First-principles data

* gaseous CF3CH=CHCF3, name: (E)-1,1,1,4,4,4-hexafluoro-2-butene: G0W0@ωB97X-D3(BJ)//ωB97X-D3(BJ) vertical ionization energy from occupied level 1 (counted from the HOMO, degenerate levels as one) 12.1 eV, vertical ionization energy from occupied level 2 (counted from the HOMO, degenerate levels as one) 14.0 eV, vertical ionization energy from occupied level 3 (counted from the HOMO, degenerate levels as one) 15.4 eV, vertical ionization energy from occupied level 4 (counted from the HOMO, degenerate levels as one) 15.6 eV, vertical ionization energy from occupied level 5 (counted from the HOMO, degenerate levels as one) 15.9 eV, vertical ionization energy from occupied level 6 (counted from the HOMO, degenerate levels as one) 16.2 eV
* gaseous ZrF2(OH)2, name: difluorodihydroxozirconium: G0W0@ωB97X-D3(BJ)//ωB97X-D3(BJ) (remark: not checked against measurements) vertical ionization energy from occupied level 1 (counted from the HOMO, degenerate levels as one) 12.4 eV, vertical ionization energy from occupied level 2 (counted from the HOMO, degenerate levels as one) 12.8 eV, vertical ionization energy from occupied level 3 (counted from the HOMO, degenerate levels as one) 14.4 eV, vertical ionization energy from occupied level 4 (counted from the HOMO, degenerate levels as one) 14.8 eV, vertical ionization energy from occupied level 5 (counted from the HOMO, degenerate levels as one) 15.3 eV, vertical ionization energy from occupied level 6 (counted from the HOMO, degenerate levels as one) 17.5 eV
* gaseous Zr(MeCp)2Me(OMe), name: methoxo(methyl)bis(methylcyclopentadienyl)zirconium: G0W0@ωB97X-D3(BJ)//ωB97X-D3(BJ) (remark: not checked against measurements) vertical ionization energy from occupied level 1 (counted from the HOMO, degenerate levels as one) 7.9 eV, vertical ionization energy from occupied level 2 (counted from the HOMO, degenerate levels as one) 8.5 eV, vertical ionization energy from occupied level 3 (counted from the HOMO, degenerate levels as one) 8.8 eV, vertical ionization energy from occupied level 4 (counted from the HOMO, degenerate levels as one) 9.1 eV, vertical ionization energy from occupied level 5 (counted from the HOMO, degenerate levels as one) 10.1 eV, vertical ionization energy from occupied level 6 (counted from the HOMO, degenerate levels as one) 10.3 eV
* gaseous SiF2Cl, name: chlorodifluorosilyl radical: G0W0@ωB97X-D3(BJ)//ωB97X-D3(BJ) (remark: not checked against measurements) vertical ionization energy from occupied level 1 (counted from the HOMO, degenerate levels as one) 10.3 eV, vertical ionization energy from occupied level 2 (counted from the HOMO, degenerate levels as one) 13.0 eV, vertical ionization energy from occupied level 3 (counted from the HOMO, degenerate levels as one) 13.3 eV, vertical ionization energy from occupied level 4 (counted from the HOMO, degenerate levels as one) 15.1 eV, vertical ionization energy from occupied level 5 (counted from the HOMO, degenerate levels as one) 15.5 eV, vertical ionization energy from occupied level 6 (counted from the HOMO, degenerate levels as one) 16.2 eV
* gaseous SiH3(NiPr2), name: (diisopropylamino)silane (DIPAS): G0W0@ωB97X-D3(BJ)//ωB97X-D3(BJ) vertical ionization energy from occupied level 1 (counted from the HOMO, degenerate levels as one) 8.4 eV, vertical ionization energy from occupied level 2 (counted from the HOMO, degenerate levels as one) 11.3 eV, vertical ionization energy from occupied level 3 (counted from the HOMO, degenerate levels as one) 11.9 eV, vertical ionization energy from occupied level 4 (counted from the HOMO, degenerate levels as one) 12.2 eV, vertical ionization energy from occupied level 5 (counted from the HOMO, degenerate levels as one) 12.2 eV, vertical ionization energy from occupied level 6 (counted from the HOMO, degenerate levels as one) 12.9 eV
* gaseous LuI3, name: lutetium triiodide: G0W0@ωB97X-D3(BJ)//ωB97X-D3(BJ) (remark: not checked against measurements) vertical ionization energy from occupied level 1 (counted from the HOMO, degenerate levels as one) 9.7 eV, vertical ionization energy from occupied level 2 (counted from the HOMO, degenerate levels as one) 10.3 eV, vertical ionization energy from occupied level 3 (counted from the HOMO, degenerate levels as one) 10.8 eV, vertical ionization energy from occupied level 4 (counted from the HOMO, degenerate levels as one) 11.8 eV, vertical ionization energy from occupied level 5 (counted from the HOMO, degenerate levels as one) 17.5 eV, vertical ionization energy from occupied level 6 (counted from the HOMO, degenerate levels as one) 20.8 eV
* gaseous Al(NH3), name: amminealuminium: G0W0@ωB97X-D3(BJ)//ωB97X-D3(BJ) (remark: not checked against measurements; a structure keeps a stray imaginary mode) vertical ionization energy from occupied level 1 (counted from the HOMO, degenerate levels as one) 5.0 eV, vertical ionization energy from occupied level 2 (counted from the HOMO, degenerate levels as one) 8.2 eV, vertical ionization energy from occupied level 3 (counted from the HOMO, degenerate levels as one) 9.0 eV, vertical ionization energy from occupied level 4 (counted from the HOMO, degenerate levels as one) 14.0 eV, vertical ionization energy from occupied level 5 (counted from the HOMO, degenerate levels as one) 18.2 eV, vertical ionization energy from occupied level 6 (counted from the HOMO, degenerate levels as one) 29.3 eV
* gaseous Ir(NH2)2, name: diamidoiridium: G0W0@ωB97X-D3(BJ)//ωB97X-D3(BJ) (remark: not checked against measurements) vertical ionization energy from occupied level 1 (counted from the HOMO, degenerate levels as one) 8.0 eV, vertical ionization energy from occupied level 2 (counted from the HOMO, degenerate levels as one) 8.4 eV, vertical ionization energy from occupied level 3 (counted from the HOMO, degenerate levels as one) 8.6 eV, vertical ionization energy from occupied level 4 (counted from the HOMO, degenerate levels as one) 9.1 eV, vertical ionization energy from occupied level 5 (counted from the HOMO, degenerate levels as one) 9.6 eV, vertical ionization energy from occupied level 6 (counted from the HOMO, degenerate levels as one) 9.9 eV
* gaseous SiMe3(StBu), name: (tert-butanethiolato)trimethylsilane: G0W0@ωB97X-D3(BJ)//ωB97X-D3(BJ) vertical ionization energy from occupied level 1 (counted from the HOMO, degenerate levels as one) 8.7 eV, vertical ionization energy from occupied level 2 (counted from the HOMO, degenerate levels as one) 10.0 eV, vertical ionization energy from occupied level 3 (counted from the HOMO, degenerate levels as one) 10.7 eV, vertical ionization energy from occupied level 4 (counted from the HOMO, degenerate levels as one) 11.1 eV, vertical ionization energy from occupied level 5 (counted from the HOMO, degenerate levels as one) 11.5 eV, vertical ionization energy from occupied level 6 (counted from the HOMO, degenerate levels as one) 12.1 eV
* gaseous GaMe2(acac), name: (acetylacetonato)dimethylgallium: G0W0@ωB97X-D3(BJ)//ωB97X-D3(BJ) vertical ionization energy from occupied level 1 (counted from the HOMO, degenerate levels as one) 8.7 eV